DFT results

Crystal  Symmetry  Case  experiment  Functional  Remark  E_vac − E_CBM [eV]
ruthenium selenide (RuSe2)  Pa-3  (001) facet, 11.9 Å film  -  DFT-LDA  -  4.8
tungsten telluride (WTe2)  -  atomically thin sheet  -  HSE06@PBE  -  3.1
wurtzite GaP(10-10) surface  P6_3mc  9.9 Å film  GaP (F-43m): electron affinity 3.75 eV  DFT (PBEsol)  -  3.8
Al2SSe  P6_3mc  atomically thin sheet, 2 layers  -  optB88-vdW  doubtful  4.5